Simulation summary

When MoWPt4 (space group #59) ((2,2) superlattice) is calculated with r2SCAN meta-GGA, the average bond length from Mo to its 12 closest atoms is 2.776 Å.